Simulation summary

Q: What does rev-vdW-DF2 give for the reaction Si(CH3)(N(C(CH3)(NCH(CH3)2))(CH(CH3)2))* → iPr-amd* + SiCH3* on Cu(111) (iPr-amd: N,N'-diisopropylacetamidinate) (remark: not checked against measurements)?
A: The reaction energy with each species adsorbed separately is 0.25 eV.

Task: estimate the r²SCAN+rVV10 result for SiBr4(ads) on β-Si3N4(0001), surface termination 6.0 NH2/nm² + 6.0 NH/nm² (molecular adsorption, coverage 0.67 nm⁻²) (remark: not checked against measurements).
Answer: adsorption energy E_ads (negative = exothermic) -0.43 eV